Task: estimate the r²SCAN+rVV10 result for KNbS2 (R3m).
Answer: density 4.10 g/cm³, energy above competing phases -23 meV/atom and cohesive energy 4.89 eV/atom